Calculated properties

Cu2HgTiS4 in I-42m by DFT (r2SCAN) → theoretical VBM–CBM gap 0.5 eV
Mn3Fe in Pm-3m by DFT (LDA) → ΔHf 0.0 eV atom⁻¹